First-principles data

## Ti2WMn3 (space group P4/mmm)
LDA results
mean density of states in a window of roughly ±0.2 eV centred on EF: 0.800 states/eV per atom
highest spin moment of any atom: 0.001 μ_B